DFT results

O vacancy holding two H in amorphous InGaZnO4 (cooled at 270 K/ps), mean over sites by r²SCAN + transition-state theory (remark: a learned potential made the glass; not checked against measurements) => log10 of the lowest-barrier hop's rate per second (charge 0, from two H on metals to one H on metal and a hydroxyl, at 100 °C) -2.3, log10 of the lowest-barrier hop's rate per second (charge 0, from two H on metals to one H on metal and a hydroxyl, at 250 °C) 2.1, log10 of the lowest-barrier hop's rate per second (charge 0, from two H on metals to one H on metal and a hydroxyl, at 400 °C) 4.6